First-principles data

Compound, Symmetry, System, Functional, Remark, Surface energy [J/m²]
Zr4AuGe, P4/mcc, "(101) surface, 4.2 Å film", HSEsol, doubtful: it includes the strain energy of another functional's geometry, 1.85
monoclinic KGaSe₂, C2/c, "(0 0 1) surface, film 10.7 angstroms in thickness", optB88-vdW, doubtful: it includes the strain energy of another functional's geometry, 0.43
Mg4Sn3, Immm, "(100) surface, 8.1 Å film", DFT (LDA), doubtful: it includes the strain energy of another functional's geometry, 0.73
hexagonal Pd₆Sn₂Si, P6̄2m, "(101̄0) surface, film 18.0 angstroms in thickness", PET-MAD-S 1.6 (machine-learned potential), -, 1.29
tetragonal TiVSn, I4/mmm, "(0 0 1) surface, film 21.4 angstroms in thickness", DFT-PBEsol, -, 1.03
monoclinic MoIr₄Cu₃Al₄, C2, "(1 0 0) surface, film 12.2 angstroms in thickness", vdW-DF, doubtful: it includes the strain energy of another functional's geometry, 1.95
tetragonal Mg₄In₅Ga, P4/mmm, "(1 1 0) surface, film 9.1 angstroms in thickness", DFT (LDA), doubtful: it includes the strain energy of another functional's geometry, 0.69
monoclinic Pd₂Au₃Sn₂, C2/m, "(1 0 0) surface, film 9.2 angstroms in thickness", hybrid DFT (HSE06), doubtful: it includes the strain energy of another functional's geometry, 0.88
fluorite neptunia, -, "(1 1 0) surface, film 3.8 angstroms in thickness", MACE-MPA-0 (machine-learned potential), -, 0.92
tetragonal CaCu₄Zn₄, I4/m, "(1 0 1) surface, film 15.1 angstroms in thickness", DFT (r2SCAN), -, 1.28
Ba3MnN3, P63/m, "(0001) surface, 5.4 Å film", hybrid DFT (HSE06), doubtful: it includes the strain energy of another functional's geometry, 0.44
trigonal AgInTe₂ (silver indium ditelluride), P3m1, "(112̄0) surface, film 6.8 angstroms in thickness", DFT (LDA), doubtful: it includes the strain energy of another functional's geometry, 0.31